DFT results

Within TM, the (110) surface of HfZrGa2 (I41md) (8.1 Å film) is found to have a work function of 4.4 eV.

a monoclinic ScZrCoSi2(001) slab (C2/m, No. 12) (t_film = 8.2 Å) was studied in HSE06, where its work function equals 3.4 eV.

The (0001) surface of Cu2Sn3 (P63/mmc) (6.3 Å film) was studied in HSE06, where its work function equals 4.0 eV.

Within TASK, a cubic CoAgAl2(110) slab (Fm-3m, No. 225) (t_film = 6.4 Å) is found to have a work function of 4.5 eV.

Within HSE06, a (0001) surface slab of Pt3Ag2 (t ≈ 12 Å, outermost Pt atoms replaced with Cu) (remark: doubtful) is found to have a work function of 4.4 eV.

Within LDA, a hexagonal CoWP2(11-20) slab (P63/mmc, No. 194) (t_film = 8.2 Å) is found to have a work function of 4.9 eV.

Within r2SCAN+SOC, a monoclinic Sc3TaNb2C6(010) slab (C2/m, No. 12) (t_film = 9.5 Å) is found to have a work function of 3.4 eV.

Within PBEsol, the (110) surface of SrCa2Au (P4mm) (10.6 Å film) is found to have a work function of 2.8 eV.

Within optB88-vdW, a tetragonal Sc5Sb4S(001) slab (I4/mmm, No. 139) (t_film = 14.2 Å) is found to have a work function of 4.3 eV.

Within HSE06, a tetragonal La2SnO(001) slab (P4/nmm, No. 129) (t_film = 9.2 Å) (remark: doubtful) is found to have a work function of 3.3 eV.

Within HSE06, neutral arsenic on the tellurium site (As_{Te}) in a sheet of TeAsCl (calculated in a cell of 36 atoms) (remark: doubtful) is found to have a work function of 7.1 eV.

a tetragonal La5YAg4(110) slab (P4/mmm, No. 123) (t_film = 7.9 Å) was studied in PBEsol, where its work function equals 3.0 eV.

The (001) surface of PdHg (P213) (13.0 Å film) was studied in HSEsol+SOC, where its work function equals 4.6 eV.

A sheet of SbSe (C2/m) (3 layers) was studied in r2SCAN+rVV10, where its work function equals 4.8 eV.

Within TM, the (101) surface of Ba5Mg4In4 (C2/m) (14.1 Å film) is found to have a work function of 2.5 eV.

Within r²SCAN, an orthorhombic CrRu3(100) slab (Imm2, No. 44) (t_film = 6.7 Å) (remark: doubtful: the cells may be in different spin or electronic states, so their differences needn't come from the stated change) is found to have a work function of 4.3 eV.

The (100) surface of EuRh2Ge2 (I4/mmm) (8.2 Å film) was studied in r²SCAN, where its work function equals 4.0 eV.

a MgAgAs-type TmAuSn(110) slab (t_film = 4.7 Å) was studied in PBEsol, where its work function equals 3.5 eV.

Within HSE06, an orthorhombic Sr2IrO3(100) slab (Immm, No. 71) (t_film = 3.6 Å) is found to have a work function of 2.0 eV.

Within HSE06, a rhombohedral Y4Pd2Ag(10-11) slab (R-3m, No. 166) (t_film = 12.6 Å) is found to have a work function of 2.9 eV.

A (101) surface slab of CaY4Pt5 (≈10-Å-thick layer, film plane {510} in the underlying cubic frame, outermost Pt exchanged for Pd) was studied in PBEsol, where its work function equals 3.6 eV.

a full-Heusler TiNi2Sn(110) slab (t_film = 8.5 Å) was studied in N12, where its work function equals 4.1 eV.

Within BEEF-vdW, a hexagonal Mg2Ni3P(10-10) slab (P63/mmc, No. 194) (t_film = 8.5 Å) is found to have a work function of 4.2 eV.

Within BLYP, a monoclinic LaRuSn(001) slab (C2/m, No. 12) (t_film = 14.9 Å) is found to have a work function of 2.0 eV.

Within HSE12, a hexagonal HfCuZn(10-10) slab (P-62m, No. 189) (t_film = 5.8 Å) is found to have a work function of 3.8 eV.

a tetragonal ordered In0.6Ga0.4Te(110) slab (I4/mmm, No. 139) (t_film = 6.1 Å) was studied in PBEsol, where its work function equals 4.4 eV.

Within r2SCAN+SOC, a tetragonal VW2Si6(110) slab (I4/mmm, No. 139) (t_film = 9.0 Å) is found to have a work function of 4.3 eV.

Within PBEsol, the (100) surface of IrPt4Pd3 (I4/mmm) (9.7 Å film) is found to have a work function of 5.5 eV.

Within HSE06, the (001) surface of NiAu (P4/nmm) (6.9 Å film) is found to have a work function of 4.9 eV.

Within PBEsol, a hexagonal Ti4SiC2S(11-20) slab (P-6m2, No. 187) (t_film = 6.2 Å) is found to have a work function of 3.4 eV.

a tetragonal Hf3Mn2Ir(101) slab (P4/mmm, No. 123) (t_film = 12.0 Å) was studied in r²SCAN, where its work function equals 3.5 eV.

a rhombohedral CaIrGaAl(11-20) slab (R3m, No. 160) (t_film = 12.8 Å) was studied in vdW-DF-cx, where its work function equals 3.7 eV.